compound; symmetry; system; theory; remark; result
tantalum disilicide(101̄2); #181; outer planes as cut: TaSi/Ta/TaSi/Si at depths of 0.0/0.5/0.9/1.3 Å; r2SCAN+rVV10//rev-vdW-DF2; not checked against measurements; surface energy per unit area (at mid-range chemical potentials) 3.31 J/m2
isolated slab with 6 metal-atom layers built from bulk P21/c HfO₂ in the (100) orientation; -; before adsorption; r2SCAN on r2SCAN+rVV10 geometries; not checked against measurements; "surface energy per unit area (mean of both faces) 1.97 J/m2; energy above the bulk monoclinic (P21/c) polymorph 556.0 meV per cation; unsigned vacuum potential jump ΔV_vac between opposite faces 0.00 eV"
tantalum metal; #229; crystal surface cut parallel to the (3 3 2̄) plane, non-reconstructed, misoriented from the (110) plane; RPBE on rescaled PBEsol geometries; not checked against measurements; surface energy per unit area 2.51 J/m2
TiSi; Pnma; (111) surface, outer planes as cut: Ti/Si/Si/Ti at depths of 0.0/0.6/1.0/1.6 Å, axes: 6.5 × 3.6 × 5.0 Å; optB88-vdW//rev-vdW-DF2; not checked against measurements; surface energy per unit area 2.30 J/m2
scandium trialuminide(110); #221; outer planes as cut: AlSc/Al2/AlSc/Al2 at depths of 0.0/1.4/2.9/4.3 Å; rev-vdW-DF2; not checked against measurements; "surface energy per unit area (at mid-range chemical potentials) 1.70 J/m2; surface energy per unit area (Al-poor limit) 1.55 J/m2; surface energy per unit area (Al-rich limit) 1.84 J/m2"
free-standing (110) film of 12 cation layers cut from zinc blende (F-43m) AlN; -; Miller indices referred to a 4.4 × 4.4 × 4.4 Å cell, clean surface; PBEsol on r2SCAN+rVV10 geometries; not checked against measurements; "surface energy per unit area (mean of both faces) 2.46 J/m2; energy above the bulk wurtzite phase (P63mc) 388.9 meV per cation; energy of the crystal that it was cut from relative to the bulk wurtzite (P63mc) phase 44.7 meV per cation; unsigned vacuum potential jump ΔV_vac between opposite faces 0.00 eV"
free-standing β-Ga₂O₃ (2̄01) slab (C2/m phase) with 10 cation layers; -; Miller indices referred to a 12.2 × 3.0 × 5.8 Å cell, clean surface; r2SCAN on r2SCAN+rVV10 geometries; not checked against measurements; "surface energy per unit area (mean of both faces) 1.08 J/m2; energy relative to the bulk β (C2/m) phase 151.7 meV per cation; unsigned vacuum potential jump ΔV_vac between opposite faces 0.00 eV"
unsupported 2-cation-layer Hf₀.₅Zr₀.₅O₂ (010) slab cleaved from the centrosymmetric orthorhombic Pbcn phase; -; hkl relative to a 4.9 Å × 5.7 Å × 5.2 Å cell, alternating Hf and Zr cation planes, unpassivated; r2SCAN on r2SCAN+rVV10 geometries; "not checked against measurements; it may have no barrier to the lower form; only metastable"; "surface energy per unit area (mean of both faces) 2.52 J/m2; energy above the bulk monoclinic (P21/c) polymorph 2132.9 meV per cation; unsigned vacuum potential jump ΔV_vac between opposite faces 0.28 eV"